{"compound": "interstitial H in non-crystalline In-Hf oxide of metal ratio In:Hf = 5:1", "system": "E_F − E_CBM = 0, Δμ = 0 with respect to ½H₂", "method": "DD-PBE0", "remark": "a learned potential made the glass; not checked against measurements", "standard deviation over samples of the formation energy at the most stable site, charge +1 [eV]": 0.16, "sample-to-sample standard deviation of the defect formation energy at the lowest-energy site (q = -1, only hydride configurations counted at q = -1) [eV]": 0.13}
{"compound": "V_O defect in amorphous Ga-Zn oxide, Ga/Zn = 1/5", "system": "E_F − E_CBM = 0, Δμ = 0 with respect to ½O₂", "method": "DD-PBE0", "remark": "a learned potential made the glass; not checked against measurements", "standard deviation over samples of the formation energy at the most stable site, charge +2 [eV]": 0.35}